SnHf₄S₆Se₄ (space group P3m1)
functional: rVV10
conduction-band effective mass: 0.58 m0

CoPdCu2In (space group P3m1)
functional: mBEEF
remark: not the ground state
magnetization M: 0.38 μ_B/atom

YLiTeSe (space group R3m)
functional: DFT-PBEsol
atomic volume: 24.8 Å³/atom

TaRuAs (space group F-43m)
functional: DFT (LDA)
directional harmonic mean hole mass ⟨1/mh*⟩⁻¹: 0.625 m0

CuMgPtSb (space group F-43m)
functional: DFT-PBEsol
remark: without LO-TO splitting
maximum zone-center phonon frequency (no LO-TO splitting): 239 cm⁻¹

SnMoTi₂ (space group Cmcm)
functional: DFT-r2SCAN
near-Fermi-level density of states (DOS, window half-width ≈ 0.2 eV): 0.392 states/eV per atom

HfZn₆O₈ (space group Fm-3m)
functional: PBEsol+U
minimum optical phonon frequency ω_min at the Γ point (imaginary modes negative): 51.59 cm⁻¹
mean clamped-ion dielectric constant: 4.983
directionally averaged long-wavelength refractive index: 2.232
extraordinary minus ordinary refractive index: 0.000

CsBeAs (space group P63/mmc)
functional: DFT-r2SCAN
directional harmonic mean hole mass ⟨1/mh*⟩⁻¹: 0.340 m0
relative energy vs. the C2/m polymorph: 118.5 meV/atom